First-principles data

* Mo (space group Im-3m), under a constant hydrostatic pressure of 8 GPa, in tension along [111], other stresses relaxed, stress and strain counted from the hydrostatic state: DFT-r2SCAN distance between the Mo-Mo neighbours that the load stretches most (at 27.5% tensile strain) 3.447 Å